Computed values

compound	system	functional	remark	result
amorphous indium gallium zinc oxide with an atomic ratio of In:Ga:Zn = 1:3:2	O atom (bonded to 2 Ga and 1 Zn; 2.73 Å from the defect) at interstitial H (charge -1; as a hydroxyl; nearest metals Ga at 2.4 Å, Zn at 2.4 Å, In at 2.7 Å, Ga at 3.0 Å and Ga at 3.0 Å)	LAK on r²SCAN geometries	such values missed their lab check; a learned potential made the glass; metals trap two of the electrons, and in HSE06 such forms are almost never as stable as charge +1	quadrupole coupling C_Q of ¹⁷O -4.28 MHz
AlInS2Se monolayer of the α-In2Se3 structure type, stacked S-Al-Se-In-S upward from the bottom	polar AbBaC form on its own relaxed cell, reference the polar form with the fourfold metal on the bottom side	r²SCAN+rVV10	not checked against measurements	energy relative to the polar form -12.48 meV per 5-atom cell